{"formula": "Mg3S2Se4Zn3", "sg": "Cm", "case": "+1% uniaxial strain along [010]", "xc": "DFT-HSE06", "average volume per atom [Å³/atom]": 24}